DFT results

We ran MACE-MPA-0 (machine-learned potential) on Co2FeNi6 [C2/m] and found that its VRH shear modulus G is 102.0 GPa, its VRH-averaged elastic modulus E is 262.6 GPa, its Poisson's ratio (Hill) is 0.288, its longitudinal wave speed cL in a polycrystal is 6.245 km/s, its speed of sound (shear waves, polycrystal) is 3.409 km/s and its Debye temperature from elastic constants is 508.1 K.
When C8H26Al2N4 [P-1, #2] is calculated with DFT-LDA, the electron effective mass m* is 0.98 m_e.
We ran HSE06 hybrid DFT on Ta2NbMo5 [I4/mmm] and found that its calculated band gap is 0.00 eV.
We ran OFR2 on Ti2TaMoGe2 [Pmc2_1, #26] (remark: doubtful: it includes the strain energy of another functional's geometry) and found that its formation energy is -0.53 eV/atom.
When V6WFe [Amm2, #38] (under biaxial strain of -0.5% in the (001) plane) is calculated with r2SCAN+rVV10, the average DOS within approximately ±0.2 eV of the Fermi level is 1.077 states/eV per atom, the strain energy is 0.584 meV/atom and the average in-plane normal stress (+ tensile, − compressive) is -1.138 GPa.
We ran EV93 on InAl4As4Sb [I-4m2, #119] and found that its optical absorption threshold at 10 per micron is 2.443 eV, its reflectance R at λ = 589 nm is 32.96 %, its real part of the complex refractive index at 589 nm is 3.690, its optical constant k at λ = 589 nm is 0.150, its real part of the complex refractive index at 193 nm is 1.054 and its optical constant k at λ = 193 nm is 2.471.
We ran DFT-LDA on NbSn2S5Se [P3m1, #156] (-0.75% axial strain in the [11-20] direction) and found that its average DOS within approximately ±0.2 eV of the Fermi level is 0.278 states/eV per atom.
We ran M06-2X on Al2PSb [I-42d, #122] (-1.6% axial strain in the [100] direction) and found that its calculated band gap is 3.72 eV.
We ran vdW-DF-cx on Li2AgIn [F-43m, #216] and found that its average DOS within approximately ±0.2 eV of the Fermi level is 0.325 states/eV per atom, its mean carrier speed at the Fermi energy is 10.30 10⁵ m/s, its VRH shear modulus G is 22.06 GPa, its VRH-averaged elastic modulus E is 57.82 GPa, its elastic stiffness c11 is 60.95 GPa and its elastic stiffness c12 is 45.83 GPa.
When HfPt2S2Se4 [Cm, #8] is calculated with HSE06+D3, the calculated lowest direct band-gap energy E_dir is 1.618 eV.
When ZrTiC2 [P-3m1, #164] is calculated with r2SCAN+SOC, the mean atomic volume is 11.6 Å3/atom.
When CrRu2ZnN [P4/mmm] is calculated with r2SCAN meta-GGA, the formation energy is -0.10 eV/atom.